Computed values

| Crystal | Space group | Functional | Result |
|---|---|---|---|
| barium gallium zirconium selenide (Ba$_2$GaZrSe$_5$) | #36 | r2SCAN+rVV10 | magnitude of C$_Q$(Zr) 6.67 MHz; highest nuclear quadrupole resonance frequency of zirconium 1.98 MHz |
| barium uranium beryllium phosphide (Ba$_2$UBe$_2$P$_4$) | #12 | r²SCAN | magnitude of C$_Q$(Be) 0.119 MHz; highest nuclear quadrupole resonance frequency of beryllium 0.066 MHz |
| KNiRhBr6 | P312 | r2SCAN+U+rVV10 | magnitude of C$_Q$(Br) 247 MHz; highest nuclear quadrupole resonance frequency of bromine 140 MHz |
| Sr-Mg-Al compound SrMgAl | #74 | r²SCAN | magnitude of C$_Q$(Mg) 1.16 MHz; highest nuclear quadrupole resonance frequency of magnesium 0.332 MHz; principal EFG component V$_{zz}$ at the Al site 1.40 ×10²¹ V/m²; Al quadrupolar asymmetry parameter η$_Q$ 0.05; magnitude of C$_Q$(Al) 4.95 MHz; highest nuclear quadrupole resonance frequency of aluminum 1.49 MHz |
| Hf-Co compound Hf$_4$Co | #87 | r²SCAN | magnitude of C$_Q$(Co) 14.9 MHz; highest nuclear quadrupole resonance frequency of cobalt 2.99 MHz |
| manganese nickel silicide (MnNiSi$_2$) | #4 | r²SCAN | magnitude of C$_Q$(Ni) 8.19 MHz; highest nuclear quadrupole resonance frequency of nickel 4.16 MHz |
| K2SrNp2O7 | I4/mmm | r2SCAN+U | magnitude of C$_Q$(Sr) 4.57 MHz; highest nuclear quadrupole resonance frequency of strontium 0.761 MHz |
| A-site-ordered spinel CuInCr$_4$S$_8$ | - | r²SCAN | magnitude of C$_Q$(In) 8.22 MHz; highest nuclear quadrupole resonance frequency of indium 1.37 MHz; principal EFG component V$_{zz}$ at the Cr site 0.49 ×10²¹ V/m²; Cr quadrupolar asymmetry parameter η$_Q$ 0.53; magnitude of C$_Q$(Cr) 1.77 MHz; highest nuclear quadrupole resonance frequency of chromium 0.927 MHz |
| cesium sodium thorium iodide (CsNaThI$_6$) | #163 | r2SCAN+rVV10 | magnitude of C$_Q$(Na) 0.103 MHz; highest nuclear quadrupole resonance frequency of sodium 0.051 MHz; principal EFG component V$_{zz}$ at the Th site -6.19 ×10²¹ V/m²; Th quadrupolar asymmetry parameter η$_Q$ 0.00; magnitude of C$_Q$(Th) 465 MHz; highest nuclear quadrupole resonance frequency of thorium 140 MHz |
| BaSrSiO$_4$ | #19 | r²SCAN | magnitude of C$_Q$(Sr) 35.7 MHz; highest nuclear quadrupole resonance frequency of strontium 5.88 MHz; principal EFG component V$_{zz}$ at the Si site -1.01 ×10²¹ V/m²; Si quadrupolar asymmetry parameter η$_Q$ 0.30 |
| La-Mg-Zn compound LaMg$_6$Zn$_2$ | #123 | r²SCAN | magnitude of C$_Q$(Zn) 4.25 MHz; highest nuclear quadrupole resonance frequency of zinc 1.28 MHz |
| aluminum germanide (AlGe) | #36 | r²SCAN | magnitude of C$_Q$(Ge) 82.9 MHz; highest nuclear quadrupole resonance frequency of germanium 13.6 MHz |
| Th-Ga compound ThGa$_2$ | #191 | r²SCAN | magnitude of C$_Q$(Ga) 9.36 MHz; highest nuclear quadrupole resonance frequency of gallium 4.68 MHz |
| C$_{12}$H$_{36}$I$_4$O$_6$S$_6$Zn | #148 | r2SCAN+rVV10 | magnitude of C$_Q$(O) 10.4 MHz; highest nuclear quadrupole resonance frequency of oxygen 3.11 MHz; principal EFG component V$_{zz}$ at the S site -20.6 ×10²¹ V/m²; S quadrupolar asymmetry parameter η$_Q$ 0.39; magnitude of C$_Q$(S) 34.6 MHz; highest nuclear quadrupole resonance frequency of sulfur 17.7 MHz |
| SrMnPF | #129 | r²SCAN | magnitude of C$_Q$(Mn) 21.7 MHz; highest nuclear quadrupole resonance frequency of manganese 6.52 MHz; principal EFG component V$_{zz}$ at the P site -1.63 ×10²¹ V/m²; P quadrupolar asymmetry parameter η$_Q$ 0.00; principal EFG component V$_{zz}$ at the F site 1.03 ×10²¹ V/m²; F quadrupolar asymmetry parameter η$_Q$ 0.00 |
| Sr2MgPt4Sn3 | P-4m2 | r²SCAN | magnitude of C$_Q$(Mg) 4.62 MHz; highest nuclear quadrupole resonance frequency of magnesium 1.39 MHz |